Computed values

Boltzmann equation in PET-OMat, on a structure that the potential relaxed and DFT didn't gives FeLaTeO₆ (P-31c) (temperature: 300) (remark: without scattering by spins) a mean lattice thermal conductivity at 300 K by the Boltzmann equation in a learned potential of 5.76 W/(m K), a lattice thermal conductivity in its best direction at 300 K by the Boltzmann equation in a learned potential of 6.06 W/(m K), a lattice thermal conductivity in its worst direction at 300 K by the Boltzmann equation in a learned potential of 5.16 W/(m K), a ratio of the best direction's lattice thermal conductivity to the worst's at 300 K by the Boltzmann equation in a learned potential of 1.17, a mean lattice thermal conductivity with one isotope of each element at 300 K by the Boltzmann equation in a learned potential of 5.79 W/(m K) and a lattice thermal conductivity along a at 300 K by the Boltzmann equation in a learned potential of 6.06 W/(m K).